CH₃ adsorbed on the (101̄5) face of ruthenium already covered with 1.8 cyclopentadienyl ligands per square nanometer, A = 1.69 nm² | optB88-vdW//rev-vdW-DF2 (remark: the same calculation in rev-vdW-DF2 missed its lab check on clean surfaces; the clean surface's cell may differ in width) | adsorption energy penalty vs. the clean surface (positive = weaker binding): -0.02 eV
Si₃H₈* on NbSi₂(101̄2) (Si-terminated) with 16.3 F per nm² pre-adsorbed, A = 1.53 nm² | rev-vdW-DF2 (remark: this method missed its lab check on clean surfaces; the surface itself rearranges; the layer rearranges into a lower form than its reference; it may split as it lands; an adsorbed state may be short-lived; the layer has a lower arrangement that the search missed; may include a further rebuilding of the surface; it binds differently on the clean surface) | adsorption energy penalty vs. the clean surface (positive = weaker binding): 1.07 eV